Computed values

When a thin film exposing the (11-20) face of HfWC (~8 Å thick, outermost Hf replaced by Ta) is calculated with DFT-PBE, the workfunction is 3.84 eV.

We ran DFT-PBE on a (110)-oriented surface of CsCl-type rhodium aluminide (slab thickness = 4.2 Å) and found that its workfunction is 4.78 eV.